r2SCAN meta-GGA gives an O atom (bonded to 2 Ga and 2 Zn; 3.72 Å from the defect) at an O vacancy (charge 0; the missing O was bonded to 2 In, 1 Ga and 1 Zn; nearest metals Ga at 1.5 Å, Zn at 2.2 Å, In at 2.3 Å, In at 2.8 Å and Ga at 3.3 Å) in a-InGaZnO$_4$ obtained at a quenching rate of 270 K ps⁻¹ (remark: such values missed their lab check; a learned potential made the glass) a C_Q(¹⁷O) of 2.63 MHz and an EFG asymmetry parameter η of 0.77.